## TaVGa$_2$ (Amm2, no. 38), +1.6% biaxial strain in (001), no Poisson relaxation
WC results
density of states within about 0.2 eV of the Fermi energy: 0.374 states/eV per atom
Fermi-surface average of v$_F$: 3.277 10⁵ m/s

## Tl$_4$As$_3$Bi (P$\bar{4}$3m, no. 215)
r²SCAN results
density of states within about 0.2 eV of the Fermi energy: 0.103 states/eV per atom